First-principles data

O vacancy near the interface of SiO2 on the ±c polar faces of 4H-SiC, 3.1 Å into the amorphous SiO2 from interface 1, the Si face (0001) of 4H-SiC against SiO2
functional: DFT-r2SCAN
remark: one site in one model; a metastable level in HSE06; the same calculation in HSE06 missed its lab check
E(+2/+1) − EV in terms of the 4H-SiC valence band edge: 0.63 eV